Computed values

1. La3Ag3Si2Ge (space group P-62m), on the lattice of Gd3Ag3Si2Ge: PET-OMat-S (machine-learned potential) elastic constant C44 68.84 GPa, Poisson's ratio (Hill average) 0.325, longitudinal speed of sound in a polycrystal 4.537 km/s, transverse speed of sound in a polycrystal 2.311 km/s, elastic Debye temperature 279.1 K
2. BaSnCuSe3 (space group P2_1/m): MACE-MPA-0 (machine-learned potential) formation energy -0.9 eV/atom
3. Co4Ni5Pt (space group Amm2): CHGNet 0.3.0 (machine-learned potential) volume 11 Å³/atom
4. Ni7Si (space group P-6m2): HSE06 net magnetic moment 0.6 μB/atom
5. InSb3Se2Te4 (space group Imm2): PET-OMat-S (machine-learned potential) (remark: without LO-TO splitting) highest zone-center phonon frequency 143 cm-1
6. NiCo6Ge (space group P-6m2), -1.5% biaxial strain in the (0001) plane: r2SCAN net magnetic moment 1.3 μB/atom
7. Ge2TeSe6 (space group C2/m), biaxially strained by +1.6% in the (010) plane: HSE06 calculated band gap 0.0 eV
8. Pb3CGe2 (space group Imm2), pressure: 6 GPa: r2SCAN volume 25 Å³/atom